compound	system	functional	remark	total energy of the corresponding bulk phase relative to the bulk m-phase (P21/c) [meV per cation]
a free-standing (111) film of 5 cation layers cut from non-polar orthorhombic (Pbcn) Hf0.5Zr0.5O2	indexed on a 4.9 × 5.7 × 5.2 Å cell, Hf and Zr in alternate planes, bare	r2SCAN+rVV10	not checked against measurements	131.9